Calculated properties

silver tantalum chloride (AgTaCl6) (space group R-3, no. 148) / PET-OMAD-S+D3(BJ) (machine-learned potential) / second-order elastic constant C44: 14.11 GPa / Poisson's ratio (Hill): 0.289 / isotropic aggregate V_P: 3.188 km/s / speed of sound (shear waves, polycrystal): 1.736 km/s / elastic-constant Debye temperature T_D: 203.9 K
Ga4PAs2Sb (space group P-42m, no. 111) / GGA-PBEsol / second-order elastic constant C44: 51.67 GPa / Poisson's ratio (Hill): 0.246 / H_V (empirical estimate): 6.175 GPa / isotropic aggregate V_P: 4.851 km/s / speed of sound (shear waves, polycrystal): 2.814 km/s / elastic-constant Debye temperature T_D: 325.2 K
intermetallic LuAl (space group Pm-3m, no. 221) / HSE / second-order elastic constant C44: 79.02 GPa / Poisson's ratio (Hill): 0.242
B2 CoGa (space group Pm-3m, no. 221), 9 GPa / r²SCAN / second-order elastic constant C44: 147.9 GPa / Poisson's ratio (Hill): 0.324 / isotropic aggregate V_P: 6.204 km/s / speed of sound (shear waves, polycrystal): 3.166 km/s / elastic-constant Debye temperature T_D: 474.4 K
Sc2SeO (space group R-3m) / HSE / second-order elastic constant C44: 85.35 GPa / Poisson's ratio (Hill): 0.222 / isotropic aggregate V_P: 6.818 km/s / speed of sound (shear waves, polycrystal): 4.076 km/s / elastic-constant Debye temperature T_D: 542.1 K
Rh2CuAl4 (space group P4/mmm) / GGA-PBEsol / second-order elastic constant C44: 74.63 GPa / Poisson's ratio (Hill): 0.342 / isotropic aggregate V_P: 6.041 km/s / speed of sound (shear waves, polycrystal): 2.959 km/s / elastic-constant Debye temperature T_D: 405.7 K
NbIrCo4 (space group F-43m) / GGA-PBEsol / second-order elastic constant C44: 110.3 GPa / maximum local spin moment: 1.374 μ_B / Poisson's ratio (Hill): 0.309 / isotropic aggregate V_P: 5.713 km/s / speed of sound (shear waves, polycrystal): 3.004 km/s / elastic-constant Debye temperature T_D: 437.4 K
Hf3Zr2S6Se4 (space group P3m1) / PET-OMat-S+D3(BJ) (machine-learned potential) / second-order elastic constant C44: 15.08 GPa / Poisson's ratio (Hill): 0.220
yttrium ruthenium gallium carbide (YRu2Ga2C) (space group P4/mmm, no. 123) / SevenNet-0 (machine-learned potential) / second-order elastic constant C44: 33.06 GPa / Poisson's ratio (Hill): 0.364 / isotropic aggregate V_P: 5.387 km/s / speed of sound (shear waves, polycrystal): 2.494 km/s / elastic-constant Debye temperature T_D: 333.9 K
Ge8S3Se4Te (space group R3m, no. 160) / PET-MAD-S 1.6 (machine-learned potential) / second-order elastic constant C44: 34.44 GPa / Poisson's ratio (Hill): 0.218 / isotropic aggregate V_P: 3.454 km/s / speed of sound (shear waves, polycrystal): 2.074 km/s / elastic-constant Debye temperature T_D: 239.3 K
lithium silver chloride (Li3AgCl4) (space group I-42m, no. 121) / SevenNet-0 (machine-learned potential) / second-order elastic constant C44: 10.70 GPa / Poisson's ratio (Hill): 0.362 / isotropic aggregate V_P: 3.699 km/s / speed of sound (shear waves, polycrystal): 1.720 km/s / elastic-constant Debye temperature T_D: 203.4 K
Rb3OI (space group Pm-3m) / N12 / second-order elastic constant C44: 9.93 GPa / Poisson's ratio (Hill): 0.226 / isotropic aggregate V_P: 2.856 km/s / speed of sound (shear waves, polycrystal): 1.699 km/s / elastic-constant Debye temperature T_D: 171.2 K
IrPtNiSi3 (space group R3m) / PET-OMat-S (machine-learned potential) / second-order elastic constant C44: 43.99 GPa / Poisson's ratio (Hill): 0.413 / isotropic aggregate V_P: 4.217 km/s / speed of sound (shear waves, polycrystal): 1.619 km/s / elastic-constant Debye temperature T_D: 220.9 K
strontium gallium phosphide (SrGaP) (space group P3m1, no. 156) / GGA-PBEsol / second-order elastic constant C44: 41.43 GPa / Poisson's ratio (Hill): 0.246 / isotropic aggregate V_P: 4.414 km/s / speed of sound (shear waves, polycrystal): 2.562 km/s / elastic-constant Debye temperature T_D: 294.8 K
francium ruthenium fluoride (FrRuF6) (space group R-3m, no. 166) / HSE03 / second-order elastic constant C44: 2.96 GPa / maximum local spin moment: 1.896 μ_B / Poisson's ratio (Hill): 0.310 / isotropic aggregate V_P: 1.996 km/s / speed of sound (shear waves, polycrystal): 1.048 km/s / elastic-constant Debye temperature T_D: 127.5 K
In2Al3As2Sb3 (space group R3m, no. 160) / SevenNet-0 (machine-learned potential) / second-order elastic constant C44: 15.83 GPa / Poisson's ratio (Hill): 0.337 / H_V (empirical estimate): 2.556 GPa / isotropic aggregate V_P: 3.883 km/s / speed of sound (shear waves, polycrystal): 1.925 km/s / elastic-constant Debye temperature T_D: 207.0 K
Sr2Cu2CdO2S2 (space group I4/mmm, no. 139) / MACE-MPA-0 (machine-learned potential) / second-order elastic constant C44: 24.77 GPa / Poisson's ratio (Hill): 0.296 / isotropic aggregate V_P: 4.416 km/s / speed of sound (shear waves, polycrystal): 2.378 km/s / elastic-constant Debye temperature T_D: 304.0 K
ordered Sr0.8Ba0.2S (space group I4/mmm, no. 139) / PET-OMAD-S (machine-learned potential) / second-order elastic constant C44: 21.76 GPa / Poisson's ratio (Hill): 0.248 / isotropic aggregate V_P: 4.796 km/s / speed of sound (shear waves, polycrystal): 2.778 km/s / elastic-constant Debye temperature T_D: 303.1 K
potassium sodium lithium phosphide (KNaLiP) (space group R3m, no. 160) / GGA-PBEsol / second-order elastic constant C44: 6.78 GPa / Poisson's ratio (Hill): 0.230 / isotropic aggregate V_P: 4.586 km/s / speed of sound (shear waves, polycrystal): 2.716 km/s / elastic-constant Debye temperature T_D: 303.1 K
intermetallic Ti4Ag (space group I4/mmm, no. 139) / SevenNet-l3i5 (machine-learned potential) / second-order elastic constant C44: 37.79 GPa / Poisson's ratio (Hill): 0.411 / isotropic aggregate V_P: 4.834 km/s / speed of sound (shear waves, polycrystal): 1.875 km/s / elastic-constant Debye temperature T_D: 244.4 K
intermetallic Ca2Mg3Cu (space group R-3m, no. 166) / PET-OMAD-S (machine-learned potential) / second-order elastic constant C44: 19.21 GPa / Poisson's ratio (Hill): 0.272 / isotropic aggregate V_P: 4.891 km/s / speed of sound (shear waves, polycrystal): 2.739 km/s / elastic-constant Debye temperature T_D: 312.9 K
potassium silver titanium fluoride (KAgTiF6) (space group P312, no. 149) / SevenNet-0+D3(BJ) (machine-learned potential) / second-order elastic constant C44: 9.54 GPa / Poisson's ratio (Hill): 0.360 / isotropic aggregate V_P: 3.163 km/s / speed of sound (shear waves, polycrystal): 1.480 km/s / elastic-constant Debye temperature T_D: 192.3 K
GaAl2PSb2 (space group P3m1, no. 156) / PET-OMAD-S (machine-learned potential) / second-order elastic constant C44: 26.13 GPa / Poisson's ratio (Hill): 0.280 / H_V (empirical estimate): 4.491 GPa / isotropic aggregate V_P: 4.772 km/s / speed of sound (shear waves, polycrystal): 2.636 km/s / elastic-constant Debye temperature T_D: 296.2 K
zirconium palladium phosphide (Zr2PdP3) (space group P-4m2, no. 115) / PET-MAD-S 1.6 (machine-learned potential) / second-order elastic constant C44: 7.87 GPa / Poisson's ratio (Hill): 0.388 / isotropic aggregate V_P: 5.231 km/s / speed of sound (shear waves, polycrystal): 2.242 km/s / elastic-constant Debye temperature T_D: 290.7 K